Compound  Theory  Remark  Log10 of an upper bound on the high-pressure rate constant in s⁻¹ (200 °C)  Log10 of an upper bound on the high-pressure rate constant in s⁻¹ (300 °C)  Log10 of an upper bound on the high-pressure rate constant in s⁻¹ (400 °C)
gas-phase reaction MoF5(OH) → MoF5 + OH  a collision-limit estimate on ωB97M-V//PBE0-D3(BJ)  not checked against measurements  -10.5  -5.5  -2.0